Task: estimate the HSE06 result for tetragonal ordered Ta0.5Nb0.5Pd (P4/mmm, tetragonal) (remark: doubtful).
Answer: mean carrier speed at the Fermi energy 5.391 10⁵ m/s

Task: estimate the PBEsol result for tetragonal Al3Ta (P4/mmm, tetragonal).
Answer: mean carrier speed at the Fermi energy 6.138 10⁵ m/s

Task: estimate the SG4 result for tetragonal Al2GaHf (P4/mmm, tetragonal) (remark: doubtful).
Answer: mean carrier speed at the Fermi energy 7.457 10⁵ m/s

Q: What does MS-B86bl give for SrCaAg2 (P4/mmm) (remark: doubtful: the k-mesh, or the interpolation on it, may be too coarse)?
A: The mean carrier speed at the Fermi energy is 5.130 10⁵ m/s.

Task: estimate the mBEEF result for RuCu3 (P-6m2) (remark: doubtful).
Answer: mean carrier speed at the Fermi energy 4.740 10⁵ m/s

Task: estimate the LDA result for SnAgGe (F-43m) (remark: doubtful).
Answer: mean carrier speed at the Fermi energy 9.098 10⁵ m/s

Task: estimate the HSEsol result for tetragonal GaNi2Ag (P4/mmm, tetragonal) (remark: doubtful).
Answer: mean carrier speed at the Fermi energy 5.555 10⁵ m/s

Q: What does LDA give for MgScIrPt (F-43m)?
A: The mean carrier speed at the Fermi energy is 4.473 10⁵ m/s.

Q: What does PBEsol give for orthorhombic ordered Ba0.5Sr0.25Ca0.25 (Cmm2, orthorhombic) (remark: doubtful)?
A: The mean carrier speed at the Fermi energy is 2.216 10⁵ m/s.

Task: estimate the HSE06 result for tetragonal AgPdLu2 (P4/mmm, tetragonal) (remark: doubtful).
Answer: mean carrier speed at the Fermi energy 8.065 10⁵ m/s

Q: What does N12-SX give for orthorhombic AlMgZr2 (Cmmm, orthorhombic) (in the unit cell of Zr2ZnAl) (remark: doubtful)?
A: The mean carrier speed at the Fermi energy is 4.522 10⁵ m/s.

Q: What does PBEsol give for cubic AlZnAgSc (F-43m, cubic) ((001) plane strained biaxially by +3%, remaining dimensions unchanged)?
A: The mean carrier speed at the Fermi energy is 7.583 10⁵ m/s, the ΔE vs. the undeformed cell is 17.93 meV per atom and the half-trace of the in-plane stress tensor (compression negative) is 5.403 GPa.

Task: estimate the r2SCAN result for tetragonal AlZr2Sc (P4/mmm, tetragonal) (remark: doubtful).
Answer: mean carrier speed at the Fermi energy 2.458 10⁵ m/s

Q: What does LDA give for YAg (P63/mmc) (remark: doubtful)?
A: The mean carrier speed at the Fermi energy is 3.805 10⁵ m/s.

Q: What does HSE06 give for rhombohedral CuLaAs2 (R-3m, rhombohedral) (remark: doubtful)?
A: The mean carrier speed at the Fermi energy is 6.631 10⁵ m/s.

Task: estimate the PBEsol result for orthorhombic AgGe (Cmcm, orthorhombic) (remark: doubtful).
Answer: mean carrier speed at the Fermi energy 9.287 10⁵ m/s